Computed values

r2SCAN molecular dynamics run on bare W(100) surface, one impact of a neutral 8 eV He atom, incident along the normal, on a line that passes 0.93 Å from W at the top and 1.44 Å from W 1.5 Å below the top, slab at 0 K (remark: one trajectory, not a mean) finished: d_max(He) below the top atom of the target (negative above it) = -0.62 angstrom, projectile–W d_min over the whole run = 1.35 angstrom, energy of the most energetic W recoil in the target = 0.24 eV
DD-r2SCAN run on α-quartz SiO2 (P3221), Re on Si's site, net spin 1 μB at charge 0 and 2 μB at charge -1, in a metastable form at charge -1 (remark: a lower electronic state was found; from an extrapolated curve; such barriers missed their lab check, and real ones can be far lower) finished: classical e⁻ capture barrier (CCD curve crossing, q_initial = 0) = 0.39 eV